Computed values

[r2SCAN] Cl on O's site in amorphous In-Ga-Zn oxide (In:Ga:Zn = 1:3:2), at an O site originally bonded to Ga at 1.84 Å, Zn at 1.98 Å, Ga at 2.01 Å, Zn at 2.16 Å, Fermi level at the conduction band minimum, against ½Cl2 and ½O2 (remark: a learned potential made the glass; not checked against measurements; one site in one model; the ion has left its site, so it's more like an interstitial near a neutral vacancy): defect formation energy E^f[X^q] for q = -1 = 3.75 eV
[r2SCAN] low-density a-InGaZnO4 (ρ = 4.75 g/cm³), O atom (neighbours Zn at 1.85 Å (which has 3 O), Zn at 1.91 Å (4 O), In at 2.17 Å (5 O); 2.7 Å from the defect) with the most spin in its sphere at interstitial H (charge 0; as H on metal; nearest metals Zn at 1.7 Å, Ga at 2.0 Å, Zn at 3.3 Å, Zn at 3.7 Å and In at 3.7 Å) (remark: a learned potential made the glass; the structure isn't a minimum in HSE06; this form is never the stable one in HSE06): s-like net spin within the atom's PAW radius = 0.005 electrons, spin-up minus spin-down p occupancy of the atom's PAW sphere = 0.221 electrons
[HSE06] F_O defect in a-In-Ga-Zn-O with a cation ratio of In:Ga:Zn = 1:1:4, O site originally coordinated by Ga (1.82 Å) and two Zn (1.89 and 1.92 Å) (remark: a learned potential made the glass; not checked against measurements; one site in one model): (+1/-1) CTL below the CBM = -1.15 eV
[LAK] A15 Nb3Ga, cell and coordinates from the r²SCAN meta-GGA (remark: the lattice has imaginary phonons at 295 K in one or more functionals): ballistic-limit conductance per cross-sectional area, current crossing the (001) plane = 0.934 ×10¹⁵ S/m², ballistic-limit conductance per cross-sectional area, current crossing the (110) plane = 0.992 ×10¹⁵ S/m², ballistic-limit conductance per cross-sectional area, current crossing the (111) plane = 1.02 ×10¹⁵ S/m²
[LAK on r2SCAN geometries] non-crystalline In-Zn oxide of metal composition In:Zn = 1:3, Zn atom (bonded to 4 O; 4.00 Å from the defect) at interstitial H (charge -1; as H on metal; nearest metals Zn at 1.7 Å, Zn at 1.7 Å, In at 2.6 Å, Zn at 2.8 Å and Zn at 3.0 Å) (remark: such values missed their lab check; a learned potential made the glass; usually not the lowest form at this charge; includes a lasting rearrangement of the glass): ⁶⁷Zn quadrupolar coupling constant C_Q = 12.2 MHz
[binary-encounter-Bethe (BEB) theory on Hartree-Fock orbitals with an ωB97M-V threshold] gaseous SnEt3, name: triethyltin (remark: not checked against measurements): Maxwell-averaged electron ionisation rate coefficient ⟨σv⟩ at Te = 2 eV = 1.1e-15 m³/s, Maxwell-averaged electron ionisation rate coefficient ⟨σv⟩ at Te = 3 eV = 6.2e-15 m³/s, Maxwell-averaged electron ionisation rate coefficient ⟨σv⟩ at Te = 5 eV = 3.3e-14 m³/s, Maxwell-averaged electron ionisation rate coefficient ⟨σv⟩ at Te = 10 eV = 1.6e-13 m³/s
[a mean-field microkinetic model on r2SCAN+rVV10//rev-vdW-DF2 (worse than guessing on published processes)] thermal ALD of CoSi2 on Si-terminated CoSi2(111) from Co(iPr-amd)2, then SiHCl3, then H2, doses: 10 Pa for 2 s then 100 Pa for 10 s then 100 Pa for 10 s, with 5 s purges, iPr-amd: N,N'-diisopropylacetamidinate (remark: this model missed its lab check; growth from the precursor alone may be false; the precursor already loosens a ligand as it lands; the model has no sink for the precursor's carbon, so any that stays limits growth; the precursor may be bound too weakly, as this method favours another spin; saturation is unsure, as dense layers rebuild the surface; self-limited growth, off the film's composition; not yet steady): net Co growth per cycle at 400 °C = 1.9 atoms/nm², net Si growth per cycle at 400 °C = 2.0 atoms/nm²
[HSE06 on r2SCAN+rVV10 geometries] antipolar orthorhombic (Pbca) ZrO2 with Y on 12.5% of the cation sites and compensating vacancies on 3.12% of the O sites, with the dopants clustered on neighbouring sites, σ = 0, Zr28Y4O62 supercell (remark: not checked against measurements; the polar phase is strongly distorted): energy relative to the polar orthorhombic Pca2_1 phase = -3.0 meV per formula unit